DFT results

r²SCAN gives CuAl2 in I4/mcm a mean Bader charge of Cu of -2.10 e and a mean Bader charge of Al of 1.05 e.
HSE06 on r2SCAN geometries predicts that an O atom (bonded to 4 In at 2.07 to 2.32 Å) in amorphous InGaZnO_x (In/Ga/Zn molar ratio 2/2/1) (non-defective cell, melt-quench realization 7) (remark: such values missed their lab check; a learned potential made the glass) has a quadrupole coupling C_Q of ¹⁷O of 1.57 MHz.
r2SCAN on r2SCAN+rVV10 geometries gives an O atom (in C4H10O3P; bonded to H and P) of reacted BuPO3H2 (split into C4H10O3P (on Si) and H (on O)) on dehydrated amorphous SiO$_{2}$ with strained, exposed Si sites and 1.4 free OH/nm² (adsorbate coverage of 0.69 per nm²) (remark: one small patch, and a learned potential made the glass; the surface is metastable, as it has a lower form; other products may be lower) a Bader charge of O (ground state) of -1.44 e, a Bader charge of O (with the core hole, counting its charge) of -0.85 e and an adsorbate's gain of Bader electrons with the core hole (which overstates the charge transfer) of 0.07.
PBEsol predicts that α-PbO$_{2}$-type TiO$_{2}$ co-doped with 1 Al on Ti sites and 1 Cl on O sites in 8 formula units (most stable configuration found, fully relaxed cell) (remark: the same calculation in r2SCAN+rVV10 missed its lab check; these methods wrongly put other TiO2 phases below rutile; the α-PbO2-type cell's phonons weren't tested) has an energy relative to the rutile phase of -1.8 meV per formula unit.
r²SCAN predicts that Yb-doped monoclinic HfO$_{2}$ (P21/c) with Yb on 12.5% of cation sites and charge-compensating vacancies on 3.12% of O sites (zero stress, one Hf$_{28}$Yb$_{4}$O$_{62}$ special quasirandom structure (SQS)) has a mean static permittivity (at fixed strain) of 16.8, a lowest principal static permittivity (at fixed strain) of 14.4, a middle principal static permittivity (at fixed strain) of 17.3 and a highest principal static permittivity (at fixed strain) of 18.8.
collision-limit rate theory on ωB97M-V//ωB97X-D3(BJ) predicts that the exchange reaction TaF$_{5}$(g) + BH$_{3}$(g) → TaHF$_{4}$(g) + BH$_{2}$F(g) (remark: not checked against measurements; no saddle was found, and the real rate may be far lower) has a log10 of an upper bound on the reaction probability per collision (100 °C, high-pressure limit) of -1.7, a log10 of an upper bound on the reaction probability per collision (200 °C, high-pressure limit) of -1.2, a log10 of an upper bound on the reaction probability per collision (300 °C, high-pressure limit) of -0.8 and a log10 of an upper bound on the reaction probability per collision (400 °C, high-pressure limit) of -0.6.
RPBE//rev-vdW-DF2 predicts that a cyclo[CH(SiI$_{2}$)CHCHCHCH] adsorbate on IrSi(011) with Si termination (axes b < a < c) (remark: the same calculation in rev-vdW-DF2 missed its lab check; some starts fell apart, so it may be short-lived) has a formation energy (against HI(g), SiH4(g), CH4(g) and H2(g)) of 4.21 eV.
HSE06-D3(BJ)//r2SCAN+rVV10 gives an inhibitor layer of HCOOH (bound by HCOOH + OH* → CHO2* + H2O) on amorphous HfO2 with 6.7 OH per nm² (1.19 nm² cell) (remark: r2SCAN+rVV10 missed its lab check on layers' densities and losses; one patch of a glass that a learned potential made) a reaction energy per added molecule (from 0 to 0.8 per nm²) of -0.52 eV, a reaction energy per added molecule (from 0.8 to 1.7 per nm²) of -0.47 eV, a reaction energy per added molecule (from 1.7 to 2.5 per nm²) of -0.68 eV, a reaction energy per added molecule (from 2.5 to 3.3 per nm²) of -0.29 eV, a reaction energy per added molecule (from 3.3 to 4.2 per nm²) of -0.75 eV and a reaction energy per added molecule (from 4.2 to 5 per nm²) of -0.20 eV.
ωB97X-D3(BJ) predicts that the gas-phase silyl-transfer TS leading from the reactants WBr5 and Si2H6 to the products W(SiH3)Br4 and SiH3Br (doublet path) has a W-Br distance (breaking bond) of 2.50 Å, a W-Br Mayer bond order (breaking bond) of 0.88, a Si-Si distance (breaking bond) of 2.86 Å, a Si-Si Mayer bond order (breaking bond) of 0.22, a W-Si distance (forming bond) of 2.64 Å and a W-Si Mayer bond order (forming bond) of 0.71.
LC-ωPBE-D3(BJ)/SMD//B3LYP-D4 gives the aqueous-phase germanium–silicon bond oxidation of Ge(OSiH$_{3}$)(SiH$_{3}$)$_{2}$-SiH$_{3}$ (a model cluster for SiGe covered by its native oxide) with H$_{2}$O$_{2}$ as the oxidant (microsolvated by 3 additional H2O, c(etchant) = 1 mol/L, oxidation in multiple steps) (remark: this method missed its lab check; ωB97M-V's barriers for Ge and SiGe are far above those from measured etch rates) a Gibbs energy barrier at 25 °C (largest rise from the reactants or any minimum reached first) of 127.4 kJ/mol and a log10 of the Eyring rate per bond in s⁻¹ (25 °C, 1 mol/L of etchant) of -9.5.
ωB97M(2)//PBE0-D3(BJ) predicts that the gas-phase reaction SiH3(NMe2) → SiH2 + HNMe2 (remark: not checked against measurements) has an activation enthalpy at 298 K (one step) of 279.3 kJ/mol.
RPBE//rev-vdW-DF2 gives the reaction SiH2Cl2* → SiH2Cl* + Cl* on Si-terminated Mo5Si3(110) (remark: not checked against measurements) a reaction energy (each species adsorbed separately) of -0.80 eV.
r²SCAN predicts that substitutional Al on W sites at the (112)[1$\bar{1}$0] symmetric tilt grain boundary of C11b-WSi$_{2}$ (solute coverage of one atom per 0.82 nm²) (remark: not checked against measurements) has a Rice-Wang change in the work of separation per solute atom (negative if embrittling) (solute at its most stable site on either fracture surface) of -1.76 eV, a change in the work of separation per area (solute at its most stable site on either fracture surface) of -0.34 J/m² and a free-surface segregation energy from a substitutional site in bulk WSi2 (negative if bound) (solute at its most stable site on either fracture surface) of -3.36 eV.
ωB97X-D3(BJ) gives gaseous Fe(CO)3(OH2) (name: aquatricarbonyliron) a shortest Fe-C distance (center to ligand) of 1.834 Å, a longest Fe-C distance (center to ligand) of 1.840 Å, a Fe-O distance (center to ligand) of 2.122 Å, a C-Fe-C angle of 98 degrees, a smallest C-Fe-O angle of 116 degrees and a largest C-Fe-O angle of 124 degrees.
r²SCAN predicts that a substitutional Ge atom adjacent to the H interstitial in Si-I (charge +1, nearly C3v symmetry, local vibrational mode: the only one, an asymmetric Si-H-Ge stretch) (remark: the structure may be metastable in r2SCAN; rough, as the stretch pulls hard on its neighbours) has an isotope shift of the harmonic wavenumber (D in place of the defect's H) of -611.0 cm-1 and a harmonic H/D wavenumber ratio (D in place of the defect's H) of 1.406.
r2SCAN + transition-state theory with r2SCAN vibrations predicts that Al$_{8}$Mo$_{3}$ intermetallic in C2/m, #12 (Mo-rich by 0.2 at.%, β = 101°) (remark: this method missed its lab check on diffusion in compounds; a lower path may exist) has a Arrhenius activation energy at 300 °C of the net-transport (not tracer) diffusivity of whole formula units (along c) of 2.88 eV, a log10 of the net-transport (not tracer) diffusivity of whole formula units in cm²/s at 100 °C (along c) of -43.0, a log10 of the net-transport (not tracer) diffusivity of whole formula units in cm²/s at 300 °C (along c) of -29.4, a log10 of the net-transport (not tracer) diffusivity of whole formula units in cm²/s at 400 °C (along c) of -25.7, a prefactor of the net-transport (not tracer) diffusivity of whole formula units (along c) of 7e-05 cm²/s and an activation volume of the net-transport (not tracer) diffusivity of whole formula units (along c) of 0.80 atomic volumes.
harmonic transition-state theory on RPBE//rev-vdW-DF2 predicts that the reaction AlH(CH3)2F* + RhF5* → Rh(CH3)F5* + AlH(CH3)F* on Al/Rh-terminated RhAl(110) (remark: only an estimate, as no saddle converged) has a log10 of the backward rate constant in s⁻¹ (300 °C, per site at unit coverages) of 4.5.
PBEsol + Landauer transport gives a contact between two (110) faces of MoSi$_{2}$ in the C11b structure separated by 11.3 carbon atoms per square nanometre (stack order bottom → top, close-packed rows ∥) (remark: the same calculation in r2SCAN missed its lab check on sharp joins of pure metals; an idealized interface; sensitive to the cell, as the crystal has few channels; a lower structure may exist) a specific resistance of 6.73 fΩ m², a mean electron reflection probability of 44.9 % and a Landauer conductance per area of 0.06673 ×10¹⁵ S/m².
optB88-vdW//rev-vdW-DF2 predicts that MoOBr* on Si-terminated Mo$_{3}$Si(110) (remark: the same calculation in rev-vdW-DF2 missed its lab check) has an adsorption energy (negative if bound) of -5.16 eV and a formation energy (against Mo(s), HBr(g), H2O(g) and H2(g)) of -2.06 eV.
PBE0-D3(BJ)//ωB97X-D3(BJ) predicts that gaseous Nb(O)Me⁻ (quartet, anion of: methyloxoniobium) (remark: the doublet is spin-contaminated, so the true gap may differ much; a ground state's spin is unsure) has an electronic energy of the doublet relative to the quartet of 0.09 eV.
CCSD(T)//ωB97X-D3(BJ) gives the gas-phase ion-pair formation e⁻ + BH(OiPr) → BH⁻ + OiPr⁺ (rearranged) + e⁻ (remark: not checked against measurements) a thermochemical threshold energy at 0 K of 10.64 eV.
ωB97M-V//ωB97X-D3(BJ) gives gaseous RhCp(N2) (name: (cyclopentadienyl)(dinitrogen)rhodium) (remark: a ground state's spin is unsure) a change in the cation's energy on relaxing from the neutral's geometry of -0.30 eV and a change in the anion's energy on relaxing from the neutral's geometry of -0.20 eV.
HSE06-D3(BJ)//r2SCAN+rVV10 predicts that the reaction Ru(tmm)(CO)3 → Ru(tmm)(CO)2* + CO (Ru(tmm)(CO)3 = tricarbonyl(trimethylenemethane)ruthenium) at a full inhibitor layer of acetic acid (bound by AcOH + OH* → C2H3O2* + H2O; 3.4 per nm²) on amorphous WO$_{3}$ with 4.1 × 10¹⁴ OH/cm² (model of W native oxide) (supercell area of 1.46 nm²) (remark: not checked against measurements; from a constrained structure, not a true saddle; one patch of a glass that a learned potential made) has a transition-state energy (relative to the separated reactants) of 0.96 eV, an activation barrier (from the adsorbed state) of 1.83 eV and a shift of the transition-state energy by the inhibitor (inhibited less uninhibited surface, each at its best site) of -0.09 eV.
scalar-relativistic r2SCAN gives a single gas-phase pair of neutral Ni and Hg atoms (collision treated classically, repulsive wall only, lowest state found, as a function of relative translational energy) (remark: not checked against measurements) a momentum-transfer cross section (at 100 eV) of 4.60 Å², a momentum-transfer cross section (at 300 eV) of 2.93 Å², a momentum-transfer cross section (at 1000 eV) of 1.65 Å² and a momentum-transfer cross section (at 3000 eV) of 0.926 Å².
PBEsol predicts that Sr-doped polar orthorhombic ZrO$_{2}$ (Pca2₁) with Sr on 3.12% of cation sites and charge-compensating vacancies on 1.56% of O sites ((111) film with ε$_{xx}$ = ε$_{yy}$ = +2% in the film plane, one quasirandom Zr$_{31}$SrO$_{63}$ supercell, monodomain, index 1 for the long axis, index 3 for the polarization direction relative to fluorite) (remark: not checked against measurements) has an elastic constant C11 of 281 GPa, an elastic constant C22 of 341 GPa, an elastic constant C33 of 343 GPa, an elastic constant C23 of 110 GPa, an elastic constant C13 of 84 GPa and an elastic constant C12 of 107 GPa.
PBEsol predicts that wz-GaN:Mg,Ge with 12.5% Mg and 12.5% Ge as percentages of all cation sites (zero stress, one Ga$_{36}$Mg$_{6}$Ge$_{6}$N$_{48}$ special quasirandom structure (SQS), single-domain) (remark: not checked against measurements) has an elastic constant C11 of 316 GPa, an elastic constant C12 of 120 GPa, an elastic constant C13 of 90 GPa, an elastic constant C33 of 338 GPa and an elastic constant C44 of 85 GPa.
optB88-vdW//rev-vdW-DF2 predicts that the reaction RuCp2* + O* → Ru(cyclo[CCHCHCHCH])(Cp)* + OH* on Ru(0001) precovered with 5.0 O per nm² (A = 1.59 nm²) (remark: the same calculation in rev-vdW-DF2 missed its lab check on clean surfaces' barriers; only an estimate, as no saddle converged) has an activation barrier from the separately adsorbed reactants of 0.98 eV.
PBEsol ΔSCF on r2SCAN geometries gives an O atom (bonded to 1 Ti at 1.90 Å and 2 Hf at 2.02 to 2.04 Å; 1.8 Å into the monoclinic HfO2(001) from the electrode's outer plane) in a stack of monoclinic HfO$_{2}$(001) sandwiched between Ti$_{3}$AlC(001) electrodes (remark: atoms' shifts narrowly missed their lab check; one small model of the interface; the stack's own moments are left out; the shift's zero is unsure by a few tenths of an eV) a core-level O 1s binding-energy shift (relative to the mean line 3 to 5.5 Å from the metal in the monoclinic HfO2(001)) of -0.65 eV, an initial-state part of the O 1s shift (relative to the mean line 3 to 5.5 Å from the metal in the monoclinic HfO2(001)) of -0.32 eV and a final-state (screening) part of the O 1s shift (relative to the mean line 3 to 5.5 Å from the metal in the monoclinic HfO2(001)) of -0.33 eV.
ωB97X-D3(BJ) gives gaseous CF2I2⁺ (doublet, rearranged, cation of: difluorodiiodomethane) a Hirshfeld charge on the C atom of 0.14 e, a Hirshfeld charge on each F atom of -0.01 e, a Hirshfeld charge on each I atom of 0.43 e, a Hirshfeld spin population on the C atom of 0.02, a Hirshfeld spin population on each F atom of 0.00 and a Hirshfeld spin population on each I atom of 0.49.
r2SCAN with HSE06 band edges gives the N interstitial in cassiterite (SnO$_{2}$) (remark: a lower state may be missing; a further charge may be stable) a highest stable charge of 3 e and a lowest stable charge of 0.00 e.
r2SCAN+rVV10//rev-vdW-DF2 gives the Al(CH$_{3}$)$_{2}$Cl$_{2}$* + TiCl$_{3}$* ⟶ Ti(CH$_{3}$)Cl$_{3}$* + Al(CH$_{3}$)Cl$_{2}$* step at the Al-terminated γ-TiAl (110) slab (remark: this method puts whole depositions too far uphill; the energy of spin polarization is rev-vdW-DF2's; the slab's lower magnetic state isn't used) a reaction energy (each species adsorbed separately) of -0.81 eV.
HSE06+rVV10 on r2SCAN+rVV10 geometries gives lone antimony atom on a free-standing one-layer 1T-ZrS$_{2}$ membrane with one missing S atom in the top face (remark: the same calculation in r2SCAN+rVV10 missed its lab check; may not be converged) a binding energy (at its deepest site, against the free atom, positive if bound) of 3.23 eV, an energy relative to the free atom (at the transition state for passing through) of 0.50 eV, an energy relative to an adatom on the pristine sheet (at its deepest site) of -2.84 eV and an energy relative to an adatom on the pristine sheet (at the transition state for passing through) of 0.89 eV.